Calculated properties

Task: estimate the HSE06 result for Na7S2Cl3 (P3m1, no. 156).
Answer: calculated energy band gap 3.74 eV

Q: What does r²SCAN give for Na2Ca(CO3)2 (P1, no. 1)?
A: The E_form is -2.10 eV per atom.

Task: estimate the r2SCAN+rVV10 with independent particles and HSE06's gap result for Ge23Si4 (Fd-3m) (gap: HSE06, wavelength: 589, thickness: 500).
Answer: polarization anisotropy of the absorption onset 0.00 eV, α(589 nm) 6.05 per μm, theoretical maximum solar cell efficiency for a film 500 nm thick 23.6 % and high-frequency dielectric constant ε∞ in the independent-particle approximation 14.08

In experiments on NaSbSe2 (Fm-3m), the band gap is 1.3 eV (298 K, approximate).
Task: estimate the G0W0 with spin-orbit coupling result for NaSbSe2 (R-3m, no. 166).
Answer: calculated energy band gap 1.19 eV

Task: estimate the r²SCAN result for lutetium platinum silicide (LuPtSi) (Pnma, no. 62).
Answer: integrated solar absorptance A_sol of an optically flat surface 48 %, localized surface plasmon resonance quality factor −ε1/ε2 at 633 nm 0.00, reflectance at 633 nm 43 % and daylight transmittance at a film thickness of 10 nm 33 %

Task: estimate the r²SCAN result for LiAuAs2I8 (P1).
Answer: E_form -0.36 eV per atom

Q: What does r²SCAN give for tetragonal CsN3 (I4/mcm)?
A: The total magnetic moment per atom is 0.00 Bohr magnetons per atom.

Q: What does r²SCAN give for HfCuSiAs (P4/nmm, no. 129)?
A: The average volume per atom is 15.9 Å3/atom.

Task: estimate the r²SCAN result for intermetallic Pd7Ga3 (C2/m, no. 12).
Answer: total magnetic moment per atom 0.00 Bohr magnetons per atom

When CuFeS2 (I-42d) is measured, the formation enthalpy is -190.4 kJ/mol (tetragonal, 298 K).
Task: estimate the r²SCAN result for chalcopyrite copper iron sulfide.
Answer: E_form -0.54 eV per atom

Task: estimate the r²SCAN result for intermetallic Li2PtAl (F-43m, no. 216).
Answer: total magnetic moment per atom 0.00 Bohr magnetons per atom

Q: What does anisotropic Eliashberg theory in PBEsol give for intermetallic ZrTa2Mo (Fm-3m, no. 225)?
A: The Tc (aniso. Eliashberg) is 12.1 K.

Q: What does r²SCAN give for lithium zinc titanium oxide (Li2ZnTiO4) (I-4, no. 82)?
A: The E_form is -2.51 eV per atom.

Task: estimate the rev-vdW-DF2 result for GeBr5Cl (C2).
Answer: crystallographic density Dx 3.46 g/cc and energy relative to the most stable decomposition products 107 meV per atom

Q: What does LDA against the same mixture give for gallium(I) tetrachloroaluminate (I41/a, no. 88) (compare: mixture)?
A: The energy above the competing phase assemblage in the local-density approximation is 57 meV per atom.

Task: estimate the r2SCAN+rVV10 with independent particles and HSE06's gap, where absorption reaches 1 per μm result for Li2Br3O2(ClO2) (P1) (gap: HSE06, wavelength: 589, thickness: 500).
Answer: photon energy at α = 1 × 10⁴ cm⁻¹ 3.00 eV

Task: estimate the r²SCAN result for BaTeF6 (Pm, no. 6).
Answer: E_form -2.96 eV per atom

Q: What does r2SCAN+rVV10 give for barium copper phosphide (BaCuP) (I41md, no. 109)?
A: The calculated smallest valence-to-conduction band separation at the same k-point is 0.40 eV.

Task: estimate the r2SCAN+rVV10 result for tungsten molybdenum oxide (WMoO6) (Pc, no. 7).
Answer: crystallographic density Dx 6.04 g/cc and E_coh 6.14 eV per atom

Task: estimate the r²SCAN result for NdTiNbO6 (P21/c) (remark: without LO-TO splitting).
Answer: highest phonon wavenumber at q = 0 (without LO–TO splitting) 859 cm-1

Task: estimate the HSE06 result for cesium metaarsenite (Cc, no. 9).
Answer: calculated energy band gap 4.16 eV

Task: estimate the r2SCAN, of the electrons alone, at long wavelengths result for stannous tungstate (I41/a, no. 88).
Answer: optical refractive index 2.340 and Δn 0.139

Task: estimate the r2SCAN+rVV10 result for Cs3Sn2I2Br5 (I4/mmm, no. 139).
Answer: crystallographic density Dx 4.25 g/cc, energy relative to the most stable decomposition products -1 meV per atom and E_coh 3.03 eV per atom

Q: What does r2SCAN+rVV10 give for YScIn2Sn4 (I4/mmm)?
A: The ω_max(Γ) without LO-TO splitting is 177 cm-1, the lowest optic-mode frequency ω_opt,min is 54 cm-1 and the vibrational frequency of scandium moving in phase with its own copies is 131 cm-1.

In experiments on CsCaBr3 (Pm-3m), the density is 3.72 g/cm³ (Eu2+-doped).
Q: What does r²SCAN give for cubic perovskite CsCaBr3 (Pm-3m)?
A: The crystallographic density Dx is 3.68 g/cc, the energy relative to the most stable decomposition products is -14 meV per atom and the E_coh is 3.61 eV per atom.

Task: estimate the r2SCAN+rVV10 result for potassium barium indium bromide (KBaInBr4) (Cc, no. 9).
Answer: E_form -1.85 eV per atom

Task: estimate the r²SCAN result for zirconium molybdenum carbide (ZrMoC2) (P63/mmc, no. 194) (ISPIN = 1).
Answer: E_form -0.59 eV per atom

Q: What does phonons alone in PBEsol, at 300 K give for titanium indium carbide (Ti4InC3) (R-3m, no. 166)?
A: The electronic mean free path ℓ at T = 300 K is 13.7 nm.

Task: estimate the r²SCAN result for WH (P63/mmc).
Answer: average volume per atom 8.8 Å3/atom

Q: What does r²SCAN give for Nb3SbS6 (P63/mcm, no. 193)?
A: The total magnetic moment per atom is 0.00 Bohr magnetons per atom.

Q: What does HSE06 give for LiMgBN2 (I-4m2, no. 119)?
A: The calculated smallest valence-to-conduction band separation at the same k-point is 4.70 eV.

Q: What does r²SCAN give for lead bismuth magnesium telluride (PbBi2MgTe5) (P3m1, no. 156)?
A: The crystallographic density Dx is 7.00 g/cc, the energy relative to the most stable decomposition products is 23 meV per atom and the E_coh is 2.75 eV per atom.